DFT results

* trigonal BiAlPAs (P3m1): PBE enthalpy of formation -0.07 eV atom⁻¹
* hexagonal Mn2RuCoGe2 (P-6m2): r2SCAN (remark: doubtful: it includes the strain energy of another functional's geometry) enthalpy of formation -0.15 eV atom⁻¹
* cubic Na3RbF4 (Pm-3m): PBE enthalpy of formation -2.55 eV atom⁻¹
* hexagonal TaSe2 (P63/mmc): PET-MAD-S 1.6 (machine-learned potential) (remark: doubtful: it includes the strain energy of another functional's geometry) enthalpy of formation -0.91 eV atom⁻¹
* tetragonal SrVBi2 (I4/mmm): r2SCAN (remark: doubtful: it includes the strain energy of another functional's geometry) enthalpy of formation -0.45 eV atom⁻¹
* orthorhombic Ag3NbSe4 (Imm2): PET-OMAD-S (machine-learned potential) enthalpy of formation -0.23 eV atom⁻¹
* rhombohedral La2PtSnO6 (R-3): MACE-MPA-0 (machine-learned potential) enthalpy of formation -2.26 eV atom⁻¹
* rhombohedral In3GaSb4 (R3m): PBEsol enthalpy of formation -0.07 eV atom⁻¹
* monoclinic LiAgCO3 (Cc): LAK (remark: doubtful: it includes the strain energy of another functional's geometry) enthalpy of formation -1.52 eV atom⁻¹
* Al4SnSiO10 (Amm2): LDA enthalpy of formation -2.95 eV atom⁻¹
* cubic Ni2RhCo (Fm-3m): SevenNet-0 (machine-learned potential) enthalpy of formation 0.14 eV atom⁻¹
* monoclinic Ga5AlAsSb5 (Cm): PBE enthalpy of formation -0.17 eV atom⁻¹